First-principles data

crystal; space group; system; functional; result
Ge3Si3N8; P-6; -3% biaxial strain in the (0001) plane; GGA-PBEsol; "energy difference ΔE with respect to the unstrained lattice 30.19 meV per atom; average in-plane stress (σxx + σyy)/2 (tensile > 0) -14.22 GPa"
WMoN2; #44; +1% strain applied along the [100] axis; GGA-PBEsol; "energy difference ΔE with respect to the unstrained lattice 1.530 meV per atom; uniaxial stress (tension positive) 5.221 GPa"
GeTiO4; #149; (0001)-plane biaxial strain: +0.5%; GGA-PBEsol; "energy difference ΔE with respect to the unstrained lattice -0.089 meV per atom; average in-plane stress (σxx + σyy)/2 (tensile > 0) 0.091 GPa"
MgZn3O4; #25; (001)-plane biaxial strain: +1.5%; SCAN; "energy difference ΔE with respect to the unstrained lattice 2.104 meV per atom; average in-plane stress (σxx + σyy)/2 (tensile > 0) 1.742 GPa"